First-principles data

Q: What does transition-state theory on rev-vdW-DF2//r²SCAN+rVV10 give for the reaction HfCl4 → HfCl3* + Cl* at a full inhibitor layer of bis(dimethylamino)dimethylsilane (bound by SiMe2(NMe2)2 → SiC6H17N2* + ½ H2; 1.9 per nm²) on Ru(0001) (clean surface) (surface cell area 1.57 nm², p = 10 Pa) (remark: not checked against measurements; an unconfirmed saddle; the inhibitors move aside, over an unknown barrier; the product can fall back, so it assumes a further step that takes 1 s; with estimated vibrations)?
A: The log10 of the net turnover frequency in s⁻¹ at 150 °C, neglecting competing reactions is -1.1, the log10 of the net turnover frequency in s⁻¹ at 250 °C, neglecting competing reactions is -3.4 and the log10 of the net turnover frequency in s⁻¹ at 350 °C, neglecting competing reactions is -4.9.

Task: estimate the transition-state theory on r²SCAN+rVV10 result for the reaction O-H* + MoO2Cl2 → O-MoO2Cl* + HCl at a full inhibitor layer of butylamine (bound by BuNH2 + OH* → C4H10N* + H2O; 3.6 per nm²), less one molecule per cell, on amorphous Al2O3 surface bearing 7.2 OH groups per nm² (surface cell area 1.11 nm², p = 10 Pa) (remark: not checked against measurements; an unconfirmed saddle; one patch of a glass that a learned potential made; the separated products may be too high; the slab has a lower form; with estimated vibrations).
Answer: log10 of the net turnover frequency in s⁻¹ at 250 °C, neglecting competing reactions 4.1, log10 of the net turnover frequency in s⁻¹ at 400 °C, neglecting competing reactions 3.6 and log10 of the net turnover frequency in s⁻¹ at 550 °C, neglecting competing reactions 2.9